Simulation summary

Compound  System  Functional  Remark  Most stable defect charge state with the Fermi energy at the amorphous InGa₃Zn₂O₈ valence-band edge [e]  Stable charge q with the Fermi energy at the amorphous InGa₃Zn₂O₈ conduction-band edge [e]
Zn on Hf's site near the interface of amorphous HfO2 on amorphous InGa3Zn2O8  0.1 Å into the amorphous InGa3Zn2O8 from interface 1, at a site bonded to 6 O  DFT-r2SCAN  one site in one model; shallow levels aren't counted; includes a wider rearrangement of the stack; its depth differs with its charge  0.00  -2
interstitial O near the interface of amorphous Al2O3 on amorphous InGa3Zn2O8  2.2 Å into the amorphous InGa3Zn2O8 from interface 1, bonded to 1 Al + 1 In + 1 Zn at charge +2, bonded to 2 Al + 1 Ga + 1 Zn at charge -2  DFT-r2SCAN  one site in one model; shallow levels aren't counted; includes a wider rearrangement of the stack; the defect moves or rebonds away from this site; its depth differs with its charge  1  -2